DFT-r2SCAN gives Pb4Th5 (space group P63/mcm, No. 193) a heat of formation of -0.50 eV per atom.

DFT-r2SCAN gives ZnNiFeTi (space group F-43m, No. 216) a Fe–Zn nearest-neighbor distance of 2.53 Å, a Ti–Fe nearest-neighbor distance of 2.53 Å and a Ti–Ni nearest-neighbor distance of 2.53 Å.

r2SCAN+rVV10 predicts that C3H6N10O (space group P21/c, No. 14) has an E_above_hull of 357 meV per atom, an E_coh of 4.34 eV per atom and a mass per unit volume of 1.72 g/cm3.

DFT-r2SCAN predicts that Cu3Li2KAs2 (space group R-3m, No. 166) has a heat of formation of -0.42 eV per atom.

r2SCAN+rVV10 shifted to the HSE06 gap gives AlPSe4 (space group I222) a calculated onset–gap separation (E_onset − E_gap) of 0.68 eV, a threshold energy for direct absorption of 10 per micrometer of 3.68 eV, a direct absorption coefficient at 589 nm of 0.00 per μm and a limiting efficiency of a 0.5-micrometre-thick solar cell based on the direct absorption spectrum of 5.8 %.

r2SCAN+rVV10 gives AgOF2 (space group C2, No. 5) a bulk modulus B of 17 GPa.

DFT-HSE06 gives PaCaRb2Te4 (space group P2/m, No. 10) a calculated Eg^dir of 2.07 eV.

DFT-r2SCAN gives CaSiP2 (space group P41212) an effective mass of holes in the a–b plane of 1.1 m0 and a hole effective mass along c of 7.1 m0.

r2SCAN+U+rVV10 gives C2H6NiO6 (space group P21/c, No. 14) an average QTAIM charge of Ni of 1.42 e, an average QTAIM charge of H of 0.46 e, an average QTAIM charge of C of 1.68 e and an average QTAIM charge of O of -1.26 e.

r2SCAN+rVV10 predicts that PuAuBi2 (space group P4/nmm) has an interband ε2 at 0.5 eV of 82, an interband ε2 at 0.75 eV of 59, an interband ε2 at 1 eV of 40, an interband ε2 at 1.25 eV of 35, an interband ε2 at 1.5 eV of 25 and an interband ε2 at 2 eV of 25.

r2SCAN+SOC predicts that Ru2ZnBa6O12 (space group C2/m, No. 12) has a magnetocrystalline anisotropy K of 0.047 MJ/m³ and a magnetocrystalline anisotropy (MCA) of 0.048 meV per magnetic atom.

DFT-HSE06 gives Sb3O2S3 (space group I4/mmm, No. 139) a calculated Eg^dir of 0.42 eV, a calculated electronic band gap Eg with SOC included of 0.26 eV and a calculated SOC-corrected minimum direct gap of 0.26 eV.

r2SCAN+U predicts that Ti2MnGeO6 (space group R3, No. 146) has a net magnetic moment μ of 0.00 Bohr magnetons per atom.

DFT-r2SCAN predicts that the 99Ru Mössbauer spectrum of La3Ru2Sn2 (space group Immm) has an isomer shift (IS) at the Ru site relative to Ru metal of -0.05 mm/s, a signed quadrupole coupling constant (QCC) of Ru of 1.16 mm/s, a Ru-site Vzz of 15.0 ×10²¹ V/m² and a quadrupole asymmetry parameter for ruthenium of 0.41.

DFT-r2SCAN predicts that Sn2FeLa (space group P-1, No. 2) has a La 5d partial density of states at the Fermi level per eV per La atom of 0.32, a La 4f partial density of states at the Fermi level per eV per La atom of 0.084, a Fe 3d partial density of states at the Fermi level per eV per Fe atom of 0.64, a Sn 5s partial density of states at the Fermi level per eV per Sn atom of 0.027 and a Sn 5p partial density of states at the Fermi level per eV per Sn atom of 0.16.

DFT-HSE06 gives CrFeCoO4 (space group P4122, No. 91) a maximum absolute site-projected moment within Fe spheres of 4.04 Bohr magnetons, a maximum absolute site-projected moment within Co spheres of 2.49 Bohr magnetons, a maximum absolute site-projected moment within Cr spheres of 2.48 Bohr magnetons and a maximum absolute site-projected moment within O spheres of 0.16 Bohr magnetons.

DFT-r2SCAN gives hexagonal GdCl3 an effective mass of holes in the a–b plane of 3.5 m0 and a hole effective mass along c of 1.9 m0.

DFT-r2SCAN predicts that IrNi4Hf (space group F-43m, No. 216) has an average QTAIM atomic volume of Hf of 11.8 Å3, an average QTAIM atomic volume of Ni of 11.0 Å3 and an average QTAIM atomic volume of Ir of 18.9 Å3.

DFT-r2SCAN predicts that Ga4Pt3RhSr2 (space group P-4m2, No. 115) has a calculated energy gap of 0.00 eV.

r2SCAN+rVV10 predicts that C16H17BrClNO2 (space group P-1, No. 2) has a C 2p PDOS per atom integrated over occupied states of 2.8, a VBM-referenced center of mass of the occupied C 2p partial DOS of -4.58 eV, a H 1s PDOS per atom integrated over occupied states of 0.7, a VBM-referenced center of mass of the occupied H 1s partial DOS of -5.14 eV, an O 2p PDOS per atom integrated over occupied states of 4.7 and a VBM-referenced center of mass of the occupied O 2p partial DOS of -3.17 eV.

r2SCAN+rVV10 gives NpSr2Rb3Se6 (space group C2/m, No. 12) an absolute local spin moment on Np including SOC of 2.42 Bohr magnetons.

DFT-r2SCAN gives Al2GaTi (space group I4/mmm, No. 139) a Ti-site Vzz of -2.87 ×10²¹ V/m², a quadrupole asymmetry parameter for titanium of 0.00, a magnitude of the Ti quadrupole coupling constant of 17.2 MHz, a maximum titanium nuclear quadrupole resonance (NQR) frequency of 3.68 MHz, a Ga-site Vzz of 9.98 ×10²¹ V/m² and a quadrupole asymmetry parameter for gallium of 0.00.

DFT-r2SCAN predicts that ScCu4Te4 (space group I-42m, No. 121) has an interband ε2 at 0.5 eV of 13, an interband ε2 at 0.75 eV of 3.8, an interband ε2 at 1 eV of 2.0, an interband ε2 at 1.25 eV of 1.1, an interband ε2 at 1.5 eV of 0.72 and an interband ε2 at 2 eV of 0.96.

DFT-r2SCAN predicts that WCa2BaN4 (space group Pbca, No. 61) has an average QTAIM atomic volume of Ba of 25.9 Å3, an average QTAIM atomic volume of Ca of 13.1 Å3, an average QTAIM atomic volume of W of 12.2 Å3 and an average QTAIM atomic volume of N of 18.9 Å3.